Simulation summary

## ordered Ba0.5Ca0.5Mo2O4 in Amm2, uniaxially strained by +3.6% along [001]
r2SCAN+SOC results
electronic density of states near the Fermi level (within about 0.4 eV): 0.304 states/eV per atom
strain energy: 12.55 meV per atom
σ (uniaxial, tension positive): 9.411 GPa

## MoNb2N3 (molybdenum niobium nitride) in P63/mmc
SCAN results
electronic density of states near the Fermi level (within about 0.4 eV): 0.355 states/eV per atom

## NbCuAg intermetallic in P63/mmc
r2SCAN-L results
electronic density of states near the Fermi level (within about 0.4 eV): 0.386 states/eV per atom
energy relative to the composition-weighted average of NbCu2 and NbAg2 in their P6/mmm forms: 37.94 meV per atom

## Zr2TaSe4Te2 in C2/m
r²SCAN results
electronic density of states near the Fermi level (within about 0.4 eV): 0.396 states/eV per atom
max. Γ phonon freq. (computed cell): 247.1 cm⁻¹

## Ti3GaC (titanium gallium carbide) in Pm-3m
MS2 results
electronic density of states near the Fermi level (within about 0.4 eV): 0.633 states/eV per atom

## MoS2 (molybdenum sulfide) in R-3m
TM results
electronic density of states near the Fermi level (within about 0.4 eV): 0.460 states/eV per atom

## ordered Hf0.5Zr1.5Sb in P1
r²SCAN results
electronic density of states near the Fermi level (within about 0.4 eV): 0.626 states/eV per atom
energy relative to the composition-weighted average of Zr2Sb and Hf2Sb in their I4/mmm forms: 0.371 meV per atom

## ordered CaCuSb0.25As0.75 in I4mm, 20 GPa
r2SCAN+D4 results
electronic density of states near the Fermi level (within about 0.4 eV): 0.107 states/eV per atom